- Nb2MoRh (space group P4/mmm): r²SCAN width of hyperbolic range 0.00 eV, mean interband ε2 from 800 to 2500 nm 47
- Sr2PtIn6 (space group P-3m1): r²SCAN width of hyperbolic range 0.00 eV, mean interband ε2 from 800 to 2500 nm 51
- Mg2In (space group Pmmn): r²SCAN width of hyperbolic range 0.00 eV, mean interband ε2 from 800 to 2500 nm 45
- Al5Si (space group P-62m): r²SCAN width of hyperbolic range 0.00 eV, mean interband ε2 from 800 to 2500 nm 99
- La3Pd3Zn (space group Cmcm): r²SCAN width of hyperbolic range 0.00 eV, mean interband ε2 from 800 to 2500 nm 43
- CaNiGe2 (space group Immm): r²SCAN width of hyperbolic range 0.00 eV, mean interband ε2 from 800 to 2500 nm 33
- PdPtSb (space group Pnma): r²SCAN width of hyperbolic range 0.00 eV, mean interband ε2 from 800 to 2500 nm 33
- CrFeRh2 (space group I-4m2): r²SCAN width of hyperbolic range 0.00 eV, mean interband ε2 from 800 to 2500 nm 52